Calculated properties

Compound  Case  Theory  Remark  Result
the reaction SiH2Cl2* → SiH2Cl* + Cl* on Si-terminated PtSi(011) (axes b < a < c) precovered with 3.8 CH2CHCH2 per nm²  1.58 nm² cell  harmonic transition-state theory on RPBE//rev-vdW-DF2  the barrier may be too high, as the path starts above the reactants' lowest state; the layer rearranges into a higher form than its reference, and a lower one may exist; the reactant is unbound in this method, so this means little  log10 of the forward rate coefficient in s⁻¹ at 200 °C -4.0; log10 of the forward rate coefficient in s⁻¹ at 300 °C -1.2; log10 of the forward rate coefficient in s⁻¹ at 400 °C 0.7
reaction Ir(hfac)(CO)2* → Ir(CF3C(O)CC(CF3)O)(CO)2* + H* on Ir(111) precovered with 1.2 hfac per nm²  1.61 nm² cell, hfac: hexafluoroacetylacetonate  harmonic transition-state theory on r2SCAN+rVV10//rev-vdW-DF2  the same calculation in rev-vdW-DF2 missed its lab check on clean surfaces' barriers; may be too fast, as any rise to the separated fragments isn't counted  log10 of the forward rate coefficient in s⁻¹ at 200 °C 6.9; log10 of the forward rate coefficient in s⁻¹ at 300 °C 7.9; log10 of the forward rate coefficient in s⁻¹ at 400 °C 8.6; log10 of the reactive sticking probability at 300 °C, assuming no blocking by the layer 0.0
the reaction RuO(dmbd)* → Ru(dmbd)* + O* on Ru(10-11)  dmbd: 2,3-dimethylbutadiene  harmonic transition-state theory on RPBE//rev-vdW-DF2  -  log10 of the forward rate coefficient in s⁻¹ at 200 °C 12.4; log10 of the forward rate coefficient in s⁻¹ at 300 °C 12.4; log10 of the forward rate coefficient in s⁻¹ at 400 °C 12.5; base-10 logarithm of the per-site reverse rate constant in s⁻¹ at 300 °C and unit coverages 9.5
reaction MoO2(acac)2* → MoO2(CH3C(O)CHC(CH2)O)(acac)* + H* on Mo(321) precovered with 5.4 Al per nm²  1.67 nm² cell, acac: acetylacetonate  harmonic transition-state theory on optB88-vdW//rev-vdW-DF2  the same calculation in rev-vdW-DF2 missed its lab check on clean surfaces' barriers; may be too fast, as any rise to the separated fragments isn't counted  log10 of the forward rate coefficient in s⁻¹ at 200 °C 11.9; log10 of the forward rate coefficient in s⁻¹ at 300 °C 12.1; log10 of the forward rate coefficient in s⁻¹ at 400 °C 12.3; log10 γ at 300 °C, γ = reaction probability per gas-surface collision 0.0